| Formula | Space group | Theory | Result |
|---|---|---|---|
| orthorhombic ordered Ge0.25Si0.75 | Pmma | Tersoff (force field) | V/N 20.6 Å3/atom |
| cubic KRbLiSb | F-43m | PBEsol | density 2.942 g cm⁻³; average distance from each atom to its closest neighbor 3.594 angstrom; lattice constant a 8.300 angstrom; mean bond length between the Li site and its 8 nearest neighbours 3.594 angstrom |